First-principles data

1. La3PS2 (Immm): PBEsol ΔE_f -2.07 eV per atom
2. In3GaO6 (R3): HSE06 ΔE_f -1.66 eV per atom
3. CaPbS2 (C2/m): MS1 ΔE_f -1.38 eV per atom
4. Sc3BiSe4Cl4 (Cm): r²SCAN+D3(BJ) ΔE_f -1.82 eV per atom
5. Ti4PtZn (Cmmm): r²SCAN+SOC ΔE_f -0.48 eV per atom
6. ZrMoSi2 (P2_1/m): PBEsol ΔE_f -0.62 eV per atom
7. alpha-AuTi3: HSE06 ΔE_f -0.19 eV per atom
8. BaAs2 (C2/c): PET-MAD-S 1.6 (machine-learned potential) (remark: doubtful: it relaxed to a cell whose proportions differ from the given one's by over 8%) ΔE_f -0.89 eV per atom
9. Cu3Ge (I4/mmm): PBEsol ΔE_f -0.01 eV per atom
10. Zr2MgAl (Pmmm): LDA ΔE_f -0.21 eV per atom
11. Zn2TiSe2S2 (Fmm2): PBEsol ΔE_f -0.80 eV per atom
12. Cs2Ga2BrCl5 (P1): PBEsol ΔE_f -1.53 eV per atom
13. Rb3AgF4 (Immm): PET-MAD-S 1.6 (machine-learned potential) ΔE_f -2.44 eV per atom
14. CdSiBr6 (R-3): r²SCAN+rVV10 ΔE_f -0.95 eV per atom
15. TaWMo3 (I4mm): AM05 ΔE_f -0.11 eV per atom
16. GaP (P6_3/mmc): rSCAN ΔE_f -0.01 eV per atom [experiment: GaP (cubic, F-43m): formation enthalpy = -102 kJ/mol]
17. NaAlSe2 (I4/mcm): PET-OMAD-S (machine-learned potential) ΔE_f -1.00 eV per atom
18. Co3Al2 (R-3m): MACE-MPA-0 (machine-learned potential) ΔE_f -0.24 eV per atom
19. YCo2Zn (R3m): PET-OMat-S (machine-learned potential) ΔE_f -0.17 eV per atom
20. LiTiRhSi (F-43m): RPA@r²SCAN ΔE_f -0.77 eV per atom
21. SnGe6Si (R3m): LAK (remark: doubtful: it includes the strain energy of another functional's geometry) ΔE_f 0.07 eV per atom
22. LaYH4 (P4/mmm), (1,1) superlattice: r2SCAN ΔE_f -0.76 eV per atom
23. NbSn2S2Se4 (P3m1): rSCAN (remark: doubtful: it includes the strain energy of another functional's geometry) ΔE_f -0.59 eV per atom
24. Ca2Zn2OSe2F2 (I4/mmm): SevenNet-l3i5 (machine-learned potential) ΔE_f -2.08 eV per atom
25. AgZn2GaO4 (I-42m): SevenNet-0 (machine-learned potential) ΔE_f -1.30 eV per atom
26. Ca2PtAu (Amm2): r2SCAN ΔE_f -0.92 eV per atom
27. NaNSe3 (R-3c): LDA (remark: doubtful: it includes the strain energy of another functional's geometry) ΔE_f 0.18 eV per atom
28. Hf2N2Se (Immm): WC ΔE_f -1.91 eV per atom
29. Ni4PdPt3 (I4/mmm): r²SCAN+rVV10 ΔE_f -0.09 eV per atom
30. Al4S4TeSe (Imm2): HSE06 ΔE_f -1.08 eV per atom
31. KO3 (P2_1): PBEsol ΔE_f -0.64 eV per atom [experiment: KO3 (I4/mcm): formation enthalpy = -62.2 kcal/mol (298 K)]
32. In5P3As2 (C2): PBEsol ΔE_f -0.20 eV per atom